Simulation summary

formula  symmetry  system  method  remark  result
RhTa  P4/mmm  (201) face  DFT-PBEsol  -  vacuum work function 4.56 eV
Mn2YC2  Fddd  -  DFT-r2SCAN  -  maximum local moment m_max 1.88 Bohr magnetons; spontaneous magnetization 0.00 T; magnitude of the spin polarisation P at the Fermi energy 0.00 %; E(lowest non-FM order) − E(FM) -35 meV per magnetic atom
double perovskite Ba2MnMoO6  Fm-3m  -  r2SCAN+U  -  noncollinear (NCL) energy gain ΔE vs. the lowest collinear (CL) state 0.0 meV per magnetic atom; noncollinear stabilization energy with the crystal structure held fixed 0.0 meV per magnetic atom; energy gain of noncoplanar order over the lowest coplanar or collinear state 0.0 meV per magnetic atom; energy gain of the lowest magnetic state found (collinear or noncollinear) over the trial's own order 0.0 meV per magnetic atom; net magnetic moment per magnetic atom with unconstrained spin directions 0.00 Bohr magnetons; net magnetization μ₀M with unconstrained spin directions 0.00 T
ZnSc3O  Pm-3m  -  RPA on RPBE's orbitals, for r2SCAN's lowest face  -  surface formation energy calculated within the random-phase approximation (RPA) 1.45 J m⁻²
Hg2GeSiP4  I-4  (110) surface  the study of adsorption in HSE06+D4 (starting from r2SCAN's structures)  -  energy of adsorption of CO from the D4-corrected HSE06 hybrid functional -0.22 eV
tungstenite (tungsten(IV) sulfide)  P63/mmc  (0001) face  RPBE  -  DFT-RPBE adsorption energy E_ads of H 1.94 eV; DFT-RPBE adsorption energy E_ads of N 4.12 eV; ΔE_H* − ΔE_N* (RPBE) -2.19 eV
Ba2GeSe4  P21/m  -  DD-r2SCANH with spin-orbit coupling  -  DD-r2SCANH minimum direct gap minus fundamental gap 0.00 eV
GaAu3Y  Pnma  (001) face  the study of adsorption in HSE06 (starting from r2SCAN's structures)  -  H adsorption energy (HSE06) -0.14 eV; energy of adsorption of CO from the Heyd–Scuseria–Ernzerhof (HSE06) functional -0.60 eV; difference in adsorption energy (H minus CO) at the HSE06 level 0.46 eV
Ti3GaC  Cmcm  -  DFT-PBEsol  -  net magnetic moment μ 0.00 μB/atom
CrSe7F48  R-3  -  HSE06+D3  -  average volume per atom 14.6 Å³/atom
Ca2BiO6As  Cmc21  (130) face  DFT-r2SCAN  -  H2O adsorption energy E_ads from the exchange-correlation functional used in this trial -1.02 eV
Hf6CO  P-31c  -  DFT-r2SCAN  -  density 12.94 g/cc; E_compound − E_competing phases 43 meV atom⁻¹; energy of cohesion 7.13 eV/atom; density of states at the Fermi level 0.23 per eV per atom
Sn4Ag4La3  Immm  (121) face  DFT-r2SCAN  -  Ead (intact NH3, r2SCAN) -1.01 eV
IrLa2O6  P21/c  -  DFT-PBEsol  -  modulus of rigidity 38 GPa; Young's modulus (Y) 98 GPa
Cu2SiTe2Se  Imm2  (100) surface  r2SCAN+rVV10  -  ionisation energy 4.84 eV
Sc6CN2  C2/m  -  DFT-r2SCAN  -  average volume per atom 16.5 Å³/atom
Co3Al2Si3O12  Ia-3d  -  r2SCAN+U  -  bulk modulus 187 GPa
ZnAg2SiO4  Pc  -  DFT-r2SCAN  -  modulus of rigidity 18 GPa; Young's modulus (Y) 52 GPa
In8AgAs7S32  P1  -  r2SCAN+rVV10  -  density 3.54 g/cc; E_compound − E_competing phases 167 meV atom⁻¹; energy of cohesion 3.23 eV/atom
Pd2Li2H  P4/mmm  -  DFT-PBEsol  -  average volume per atom 11.3 Å³/atom
Cd2HgMgTe4  I-4  -  r2SCAN+rVV10  -  modulus of rigidity 13 GPa; Young's modulus (Y) 36 GPa
CrTeSe4  P2/c  -  r2SCAN+rVV10  the magnetic order is undecided  maximum local moment m_max 2.72 Bohr magnetons; spontaneous magnetization 0.00 T; magnitude of the spin polarisation P at the Fermi energy 0.00 %; E(lowest non-FM order) − E(FM) -4 meV per magnetic atom
Al6C3N2  R-3m  -  DFT-r2SCAN  -  E_f -0.63 eV/atom
PtTaTe5  Cmcm  -  r2SCAN+D4  -  energy barrier for interlayer sliding 2.46 meV Å⁻²; barrier height for layer gliding (at the higher-barrier gap where there are two) 2.46 meV Å⁻²
InHgCuTe3  Cm  -  r2SCAN+rVV10  -  elongation of the Wulff shape 1.11; degree of flatness of the equilibrium particle shape 1.03; dominant facet family's share of the equilibrium crystal shape (ECS) area 24 %; weighted surface energy of the Wulff shape 0.415 J m⁻²; E_f of a 5 nm nanoparticle -0.167 eV/atom; particle sphericity from the Wulff construction 0.93
SrGa2B2O7  Cmcm  (112) surface  DFT-r2SCAN  -  surface energy 1.02 J m⁻²
VTaO5  Pnma  -  DFT-r2SCAN  -  net magnetic moment μ 0.00 μB/atom
cubic perovskite MoBaO3  Pm-3m  -  DFT-r2SCAN  -  average volume per atom 13.3 Å³/atom
Al2CaP2  P63/mmc  -  DFT-HSE06  -  E_f -0.86 eV/atom
CdSb-type zinc monoarsenide  -  (001) face  band alignment in G0W0 (on r2SCAN's bands)  about 0.4 eV less on a face of like energy  IP (G0W0) 5.16 eV; EA (G0W0, most stable surface) 4.28 eV
PdNiO2  R-3m  -  DFT-r2SCAN  the magnetic order is undecided  maximum local moment m_max 1.03 Bohr magnetons; spontaneous magnetization 0.28 T; magnitude of the spin polarisation P at the Fermi energy 74 %; E(lowest non-FM order) − E(FM) 2 meV per magnetic atom
Co4ZrSc5  P4/mmm  -  DFT-r2SCAN  -  modulus of rigidity 54 GPa; Young's modulus (Y) 135 GPa